Within HSE06, a vacancy of Si in alpha-quartz SiO2 [P3221] (net spin 0 μB at charge 0 and 1 μB at charge -1, in a metastable form at charge -1) (remark: a lower electronic state was found; one charge is never the lowest (negative U); one vibration describes it poorly; from an extrapolated curve; such values missed their lab check) is found to have a Huang–Rhys factor in charge state -1, starting from the geometry of charge state 0 of 200.
A Ga atom (bonded to 5 O; 3.30 Å from the defect) at an O vacancy (charge 0; the missing O was bonded to 2 In and 1 Ga; nearest metals In at 1.7 Å, In at 1.7 Å, Ga at 2.6 Å, Ga at 3.1 Å and Ga at 3.3 Å) in indium gallium oxide (amorphous, 2 In per 1 Ga) was studied in LAK on r2SCAN geometries (remark: such values missed their lab check; a learned potential made the glass; it may ionize in a larger cell), where its ⁷¹Ga NMR quadrupolar coupling parameter C_Q equals -23.7 MHz.
Within transition-state theory on optB88-vdW//r2SCAN+rVV10, HfCl4 adsorbed on a full inhibitor layer of trimethoxy(propyl)silane (bound by Si(nPr)(OMe)3 + H* → SiC5H13O2* + CH4O; 1.8 per nm²) on TiN(111) + 1 ML O (next-layer N sites) + 1/3 ML H (on O) (A = 1.62 nm², P = 10 Pa) (remark: not checked against measurements; with estimated vibrations) is found to have a log10 θeq of the intact molecule at 250 °C, neglecting reactions of -6.1.
Within harmonic transition-state theory on rev-vdW-DF2, *CCHCHCHCC → *CHCHCHC + *C2 on the Si-terminated (112) facet of tetragonal-phase WSi₂ (remark: this method missed its lab check on barriers) is found to have a log10 k_fwd (s⁻¹) at 200 °C of -5.2, a log10 k_fwd (s⁻¹) at 300 °C of -2.0, a log10 k_fwd (s⁻¹) at 400 °C of 0.3 and a lg(k_rev/s⁻¹) at 300 °C, site-normalised, unit coverages of 4.5.
Within transition-state theory on rev-vdW-DF2//r2SCAN+rVV10, trimethylindium adsorbed on a full inhibitor layer of aniline (bound by aniline → C6H6N* + ½ H2; 2.6 per nm²) on bare Mo(110) surface (A = 1.54 nm², P = 10 Pa) (remark: not checked against measurements; its electronic state is in doubt; with estimated vibrations) is found to have a log10 θeq of the intact molecule at 250 °C, neglecting reactions of -6.8.
Within r2SCAN, an O atom (bonded to 1 In and 3 Zn; 2.54 Å from the defect) at interstitial H (charge -1; as H on metal; nearest metals Zn at 1.7 Å, In at 1.7 Å, Zn at 2.5 Å, In at 3.1 Å and In at 3.3 Å) in amorphous In-Ga-Zn oxide (In:Ga:Zn = 5:1:3) (remark: not checked against measurements; a learned potential made the glass; usually not the lowest form at this charge; without the cell's charged background, about 0.2 eV higher per unit of positive charge; with the core hole its sign may differ) is found to have an initial-state O 1s core-level binding energy shift relative to the O average in the defect-free film of 0.08 eV and an O 1s BE shift (initial state only, same atom, defective minus pristine) of -0.33 eV.
the gas-phase oxidative addition RhCl(PF3) + CH4 → RhH(CH3)Cl(PF3) was studied in ωB97X-D3(BJ), where its r_C–H (broken bond, product geometry) equals 2.53 Å, its C–H Mayer bond order in the product (broken bond) equals 0.03, its distance between the newly bonded Rh and C atoms in the product equals 2.02 Å, its Mayer bond order (MBO) of the newly formed Rh–C bond in the product equals 1.07, its distance between the newly bonded Rh and H atoms in the product equals 1.50 Å and its Mayer bond order (MBO) of the newly formed Rh–H bond in the product equals 0.93.
1,2-ethanedithiol adsorbed on bare Cu(111) surface (0.88 nm² supercell) was studied in transition-state theory on optB88-vdW//r2SCAN+rVV10 (remark: not checked against measurements), where its Arrhenius activation energy Ea,des for desorption of the intact molecule, T = 250 °C equals 0.87 eV, its common logarithm of k_des in s⁻¹ for the molecularly adsorbed species leaving intact at 150 °C equals 6.8, its common logarithm of k_des in s⁻¹ for the molecularly adsorbed species leaving intact at 250 °C equals 8.8, its common logarithm of k_des in s⁻¹ for the molecularly adsorbed species leaving intact at 350 °C equals 10.1 and its common logarithm of k_des in s⁻¹ for the molecularly adsorbed species leaving intact at 450 °C equals 11.0.
Within r2SCAN, O interstitial defect in a low-density amorphous InGaZnO₄ network (5.53 g cm⁻³) (site with a peroxide configuration at q = 0, O–Ga = 1.91 Å and O–Zn = 2.02 Å on one O, O–Zn = 1.90 Å and O–In = 2.20 Å on the other) (remark: a learned potential made the glass; not checked against measurements, and a related check on crystals missed; the RPA puts such levels lower in energy; one site in one model) is found to have a trap depth Ec − Et (2-/0) of 1.07 eV.
Within r2SCAN, Sb on Al's site in α-Al2O3 [R-3c] (charge -2) (remark: such values missed their lab check, which had only other elements) is found to have an initial-state Al 2p core-level binding energy shift relative to the pristine crystal for an atom 2.7 Å from the defect center of -0.45 eV, an initial-state Al 2p core-level binding energy shift relative to the pristine crystal, averaged over 3 atoms at 3.0 Å from the defect center (lower value of 2 inequivalent site types at that distance) of -0.71 eV, an aluminum 2p initial-state chemical shift in binding energy, referenced to the perfect lattice and averaged over the 2 atoms in the higher-valued of 2 distinct sets lying 3.0 Å from the centre of the defect of -0.58 eV and an initial-state Al 2p core-level binding energy shift relative to the pristine crystal for an atom 3.2 Å from the defect center of -1.18 eV.
F migration by the interstitial mechanism in Ni3Al [Pm-3m] (at the highest saddle for diffusion in three dimensions, F next to 2 Al and 4 Ni) was studied in r2SCAN (remark: run without spin, though r2SCAN would give the crystal moments), where its Bader charge on F equals -0.94 e and its QTAIM atomic basin volume of F equals 8.0 Å3.
N_O-Ge_La in hexagonal lanthanum(III) oxide (charge +2, at a 4-fold site of O, C1 symmetry, local vibrational mode: the 3rd highest of 3 found about its light atoms) was studied in r2SCAN (remark: further local modes may be missing), where its fraction of the mode's kinetic energy localized on the defect's N atom equals 0.48, its fraction of the mode's kinetic energy on a nearby O atom (larger contribution of 2 such atoms) equals 0.17, its mode KE fraction on one Ge (1.85 Å from defect N) equals 0.12, its fraction of the mode's kinetic energy on one O atom 1.51 Å from the defect N atom equals 0.11, its fraction of the mode's kinetic energy on a nearby O atom (smaller contribution of 2 such atoms) equals 0.07 and its vibration angle of the defect's N atom with respect to the c-axis equals 77 degrees.
An O atom (bonded to 2 In and 1 Zn at 1.95 to 2.07 Å) in amorphous 3:1:1 indium-gallium-zinc oxide (undefected host, quenched structure no. 4) was studied in r2SCAN with semicore states (remark: such values missed their lab check; a learned potential made the glass), where its electric quadrupole coupling constant C_Q of the O-17 nucleus equals 4.61 MHz.
*CH₃CH₂CH₃ → *CH₃CH₂CH₂ + *H on NiSi₂(111) (Si-terminated) was studied in harmonic transition-state theory on r2SCAN+rVV10//rev-vdW-DF2 (remark: the same calculation in rev-vdW-DF2 missed its lab check on barriers), where its log10 k_fwd (s⁻¹) at 200 °C equals -2.8, its log10 k_fwd (s⁻¹) at 300 °C equals -0.2, its log10 k_fwd (s⁻¹) at 400 °C equals 1.6, its lg(k_rev/s⁻¹) at 300 °C, site-normalised, unit coverages equals -5.1 and its log10 of the probability of reaction per surface impingement from the gas at 300 °C equals -13.1.
Within r2SCAN+SOC, tetragonal Cu₂CaGe₂ [I4/mmm] (remark: not checked against measurements) is found to have a (ρ₀λ)_a, constant mean free path of 14.7 ×10⁻¹⁶ Ω m², a c-axis ρ₀λ figure of merit in the constant-mean-free-path approximation of 9.67 ×10⁻¹⁶ Ω m² and a (ρ₀λ)_avg, average over transport directions, constant mean free path of 12.5 ×10⁻¹⁶ Ω m².
Within ωB97M-V//PBE0-D3(BJ), the gas-phase reaction SiF3(NiPr2) → SiF3(NHiPr) + propene (remark: not checked against measurements) is found to have a single-step barrier height in enthalpy at 298 K of 291.1 kJ mol⁻¹, a one-step Gibbs energy of the transition state relative to the reactants at 298 K and 1 bar of 289 kJ mol⁻¹, a one-step Gibbs energy of the transition state relative to the reactants at 500 K and 1 bar of 289 kJ mol⁻¹ and a one-step Gibbs energy of the transition state relative to the reactants at 700 K and 1 bar of 288 kJ mol⁻¹.
Within ωB97X-D3(BJ), the gas-phase abstraction Ru(CH2CHCHCH2)(PhEt) + H → Ru(cyclo[C(CHCH3)CHCHCHCHCH])(CH2CHCHCH2) + H2 (PhEt: ethylbenzene) is found to have a ΔS of reaction at 1 bar and 298 K of 22.2 J/(mol K) and a zero-point energy difference (products minus reactants) of -10.6 kJ mol⁻¹.
the reaction Ir(C2H4)2(Cp)* + O* → Ir(cyclo[CCHCHCHCH])(C2H4)2* + OH* on Ir(111) was studied in RPBE//rev-vdW-DF2 (remark: this method puts whole depositions too far uphill), where its energy change of the surface reaction, each species adsorbed on its own equals -1.42 eV.
Within optB88-vdW//rev-vdW-DF2, the reaction Co(CH3CH(CH2)NC(CH3)NCH(CH3)CH3)* → Co* + CH3CH(CH2)NC(CH3)NCH(CH3)CH3* on Co/Si-terminated CoSi(100) (remark: this method puts whole depositions too far uphill) is found to have an energy change of the surface reaction, each species adsorbed on its own of 0.32 eV.
Within PBEsol, Ca and Hf co-doped wurtzite AlN (16.7% and 16.7% of cation sites, respectively) ((0001) thin film under -1% biaxial strain, one quasirandom Al₃₂Ca₈Hf₈N₄₈ supercell) (remark: the same calculation in r2SCAN+rVV10 missed its lab check) is found to have a k_t² of 9.3 %.
atomic O adsorbed on bare anatase TiO2(001) (adsorbate surface density 0.78 × 10¹⁸ m⁻²) was studied in r2SCAN+rVV10 in VASP (remark: not checked against measurements; the real surface's reconstruction is left out; a bond of the surface opens), where its E_ads (negative for stable adsorption) equals -2.95 eV and its adsorption energy E_ads, with ½ E(O₂) as the adsorbate reference equals -0.14 eV.
An O atom (bonded to 2 Si at 1.64 to 1.66 Å with an angle of 137°; 2.9 Å from the defect's centre; 1.2 Å into the amorphous SiO2 from the interface) at a regular Si-Si bond with added NH (charge 0; 1.4 Å into the Si from the interface) in a stack of model structure 2 for the SiO₂-on-Si(001) system was studied in HSE06 (remark: one small model of the interface), where its q_O (IAO, ground state) equals -0.90 e.
Pt at the coincidence-site interface formed by joining Cu(111) to Ru(0001) (Γ = 1/0.72 atoms/nm², 13:12 interface supercell, twisted by 16.1°, Ru lattice strained -2.7% and -2.7%) was studied in r2SCAN (remark: this method missed its lab check; an idealized interface, with no sites tried inside the Ru; the conductor would break within itself first), where its free-surface minus interface segregation energy per solute atom (Rice-Wang, negative = embrittling), with the solute on the Ru fracture surface equals 1.09 eV and its Δ(2γ_int), solute on the Ru fracture surface equals 0.24 J/m^2.
the gas-phase reaction RhCl(cod) + NH3 → Rh(NH2)(cod) + HCl (cod: 1,5-cyclooctadiene) was studied in ωB97M-V//PBE0-D3(BJ) (remark: not checked against measurements), where its enthalpy of reaction at 298 K equals 130.0 kJ mol⁻¹, its ΔrG (298 K, 1 bar) equals 131 kJ mol⁻¹, its ΔrG (500 K, 1 bar) equals 131 kJ mol⁻¹ and its ΔrG (700 K, 1 bar) equals 129 kJ mol⁻¹.